Calculated properties

TiNbMo2 (P2/m)
functional: MACE-MPA-0 (machine-learned potential)
formation energy from the elements: -0.1 eV atom⁻¹